{"formula": "rhombohedral NbTaNa2O6", "sg": "#146", "xc": "MACE-MPA-0 (machine-learned potential)", "remark": "without LO-TO splitting", "highest zone-center phonon [cm⁻¹]": 906}